First-principles data

Compound	Symmetry	Case	Method	Remark	Result
monoclinic NbP2	#12	+0.5% (001) biaxial strain	HSE06	doubtful: the cell isn't fully relaxed	energy relative to the unstrained structure 0.900 meV atom⁻¹; average of the two in-plane principal stresses (tension taken as positive) 1.748 GPa
tetragonal SnMgCuAgTe4	#82	+2% axial strain in the [001] direction	r2SCAN	-	energy relative to the unstrained structure 1.147 meV atom⁻¹; uniaxial normal stress (compression negative) 0.592 GPa
orthorhombic TaCu3S2Te2	#35	-3% axial strain in the [010] direction	PBEsol	-	energy relative to the unstrained structure 4.182 meV atom⁻¹; uniaxial normal stress (compression negative) -1.979 GPa
trigonal W2Se3Te	#156	+3% biaxial strain parallel to (0001), zero out-of-plane strain	r2SCAN+rVV10	-	energy relative to the unstrained structure 25.74 meV atom⁻¹; average of the two in-plane principal stresses (tension taken as positive) 5.938 GPa